Calculated properties

According to HSE06 hybrid DFT, Sc4SeTe [Cmcm] has a calculated band gap Eg of 0.00 eV.

According to HSE06 hybrid DFT, the Bi2Ir(110) surface [C2/m] (film thickness 7.8 Å) has a calculated band gap Eg of 0.00 eV. When bulk Bi2Ir (phase not stated) is measured, the band gap is 0 eV (a metal, no gap).

According to HSE06 hybrid DFT, the AuPd4Sn(110) surface [C2/m] (film thickness 7.1 Å) has a calculated band gap Eg of 0.00 eV.

According to HSE06 hybrid DFT, AsNpTe [P4/nmm] has a calculated band gap Eg of 0.00 eV.